Simulation summary

According to r2SCAN on HSE06 geometries, the point defect Rh_i in monoclinic HfO2 in P21/c (charge +2, spin 1/2, about Ci symmetry, nucleus: Hf with 7 O at 2.04 to 2.24 Å, 7.03 Å from the atom with the most spin, mean of 2 alike) has a net unpaired spin inside the atomic Voronoi polyhedron of 0.000 electrons.